Calculated properties

Formula	Space group	Case	Method	Remark	Result
tantalum digermanide	Pnma	uniaxially strained by +1% along [100]	PET-OMAD-S (machine-learned potential)	-	energy relative to the unstrained cell 1.009 meV/atom; uniaxial stress, positive in tension 1.945 GPa
NiTiGe	P-62m	+1.6% (10-10) biaxial strain, out-of-plane dimension fixed	optPBE-vdW	-	density of states within about 0.2 eV of the Fermi level 0.718 states/eV per atom; energy relative to the unstrained cell 7.363 meV/atom; mean in-plane stress, positive in tension 5.110 GPa
LiAlSe2	I-42d	-0.8% uniaxial strain along [100]	LDA	-	mean electron effective mass 0.39 m_e
RuMnGdSi2	I-4m2	-	PBEsol+DMFT	-	largest lasting moment of a d shell in the paramagnet 2.488 μB; largest instantaneous moment of a d shell 2.904 μB
Au2Cu2Mg6Ba	Amm2	-	PBEsol	-	density of states within about 0.4 eV of the Fermi level 0.531 states/eV per atom
Pt2HfSe5Te	P3m1	at the lattice parameters of VPt2Se5Te	r2SCAN+SOC	-	density of states within about 0.2 eV of the Fermi level 0.141 states/eV per atom
CsIF2	P63/mmc	-	BEEF-vdW	-	formation energy -2.1 eV/atom
TiZrMg2O6	R3	-	HSEsol	-	computed band gap 5.3 eV
Ga2Pt2ScMg	P-3m1	-	HSEsol	-	computed band gap 0.0 eV
La2CaBa3N4	Pm	at 1.5 gigapascals	BEEF-vdW	-	density of states within about 0.2 eV of the Fermi level 0.344 states/eV per atom
Co2ZrEr	Amm2	-	HSE06	-	computed band gap 0.0 eV
GeSn11	P31m	[0001], [1-100] shear strain component = +1.5%	r²SCAN	-	density of states within about 0.4 eV of the Fermi level 0.059 states/eV per atom; energy relative to the unstrained cell 0.510 meV/atom; shear stress 0.318 GPa
Al2GaCo	Cmcm	ε_biax = -1% in the (010) plane	PBEsol	-	volume 14 Å³/atom
Mn2Fe3Pt2Ni	Pmm2	-	PBEsol	not the ground state; doubtful: it relaxed to a cell whose proportions differ from the given one's by over 8%	formation energy 0.0 eV/atom
MoV2CrN4	P3m1	ordering with P3m1 symmetry, 4% of pairs unlike	SevenNet-l3i5 (machine-learned potential)	-	shear modulus (Hill average) 128.7 GPa; Young's modulus (Hill average) 337.1 GPa; elastic constant C11 429.3 GPa; elastic constant C12 184.9 GPa; elastic constant C13 182.2 GPa; elastic constant C33 783.5 GPa
LiNaFr2Se2	P-4m2	-	HSE06	-	mean electron effective mass 0.22 m_e
Ti6C2O	P42/mnm	-	PBEsol	-	lowest optical phonon at the zone centre (negative if imaginary) 88.40 cm⁻¹
HgCd2SeTe2	Imm2	-	HSE06	-	volume 27 Å³/atom
BiSn3Pd4Ba2	P-4m2	-	PBEsol	-	density of states within about 0.2 eV of the Fermi level 0.575 states/eV per atom
SnMg5S4Te2	P3m1	-	LDA	-	mean electron effective mass 1.04 m_e
Al2HgCu2S5	Cc	-	MACE-MPA-0 (machine-learned potential)	-	shear modulus (Hill average) 21.00 GPa; Young's modulus (Hill average) 55.80 GPa; highest zone-centre vibration of the computed cell 452.9 cm⁻¹; energy relative to the Cm order with 68% unlike pairs 19.47 meV/atom; Poisson's ratio (Hill average) 0.329; longitudinal speed of sound in a polycrystal 4.351 km/s
Ga2InBN4	P-4m2	-	MACE-MPA-0 (machine-learned potential)	-	volume 11 Å³/atom
CuTi2Hf	P4/mmm	-	PBEsol	-	elastic constant C13 108.7 GPa; elastic constant C33 152.9 GPa; elastic constant C44 75.66 GPa; Poisson's ratio (Hill average) 0.313; longitudinal speed of sound in a polycrystal 4.798 km/s; transverse speed of sound in a polycrystal 2.501 km/s
BiPtTlO6	P312	ε_biax = +1.6% in the (10-10) plane	LDA	-	density of states within about 0.2 eV of the Fermi level 0.207 states/eV per atom